First-principles data

gaseous HONO, name: nitrous acid by binary-encounter-Bethe (BEB) theory on Hartree-Fock orbitals with an ωB97M-V threshold (remark: not checked against measurements) -> energy of the electron-impact ionisation cross-section maximum 104 eV
gas-phase dissociation Sb(NMe2)2 → Sb(NMe2) + NMe2 by r²SCAN-D4//ωB97X-D3(BJ) (remark: not checked against measurements; a ground state's spin is unsure) -> ΔE_diss(0 K) 1.89 eV
free pair of neutral bromine and gold atoms, lowest electronic state located, positive if the negative end points away from Au by scalar-relativistic r²SCAN -> dipole at 0.35 Å internuclear separation -3.62 D, dipole at 0.4 Å internuclear separation -3.89 D, dipole at 0.45 Å internuclear separation -1.47 D, dipole at 0.5 Å internuclear separation 2.32 D, dipole at 0.6 Å internuclear separation 3.32 D, dipole at 0.7 Å internuclear separation 1.67 D
gaseous SeCl3, name: selenium trichloride by CCSD(T)//ωB97X-D3(BJ) (remark: not checked against measurements) -> vertical ionization potential 9.34 eV, adiabatic IE 8.00 eV, EA_v 3.02 eV, anion vertical electron detachment energy (VEDE) 4.29 eV
fluorinated bixbyite Y2O3(111), with 3.1 F per nm², reaction Y* + F* + Sn(acac)2(g) → Y(acac)* + SnF(acac)(g) at a top Y atom (originally bonded to 3 O and 3 F), 1.94 nm² cell by r²SCAN+rVV10 (remark: not checked against measurements; a state may be metastable) -> ΔE of ligand uptake 0.06 eV
N(CH₃)₂ adlayer on the Si-terminated (10-11) surface of hexagonal MoSi₂, simulation cell of 1.07 nm² in the surface plane by optB88-vdW//rev-vdW-DF2 (remark: not checked against measurements; the surface itself rearranges; at best metastable in rev-vdW-DF2; may be far too high, as forms that rebuild the surface were set aside) -> adsorbate formation energy, averaged over all adsorbates at 7.5/nm², with respect to CH₄(g), NH₃(g) and H₂(g) 2.32 eV
low-density amorphous InGaZnO₄ (5.24 g/cm³), O atom (bonded to 3 In and 1 Zn; 3.21 Å from the defect) at an O vacancy (charge 0; the missing O was bonded to 2 In and 1 Zn; nearest metals In at 1.6 Å, In at 1.7 Å, Zn at 2.2 Å, Ga at 3.2 Å and Zn at 3.3 Å) by DFT-r2SCAN (remark: such values missed their lab check; a learned potential made the glass) -> ¹⁷O quadrupolar coupling constant C_Q 2.22 MHz, quadrupolar asymmetry parameter η_Q 0.68
orthorhombic PdZrSi in Pnma, orthorhombic, after r2SCAN structural relaxation, unit cell with b < a < c by r²SCAN + Boltzmann transport with a constant mean free path (remark: this method missed its lab check; the bands' parts of the mean Hall coefficient nearly cancel, so unequal scattering could change even its sign) -> low-field Hall coefficient R_0 for H ∥ a at T = 295 K -196 ×10⁻¹⁰ m³/C, weak-field ordinary Hall coefficient at 295 K with the magnetic field along the b axis 79.3 ×10⁻¹⁰ m³/C, low-field ordinary Hall coeff. (295 K, B ∥ c, n-type negative) 60.6 ×10⁻¹⁰ m³/C, orientationally averaged weak-field ordinary Hall coefficient at 295 K -18.8 ×10⁻¹⁰ m³/C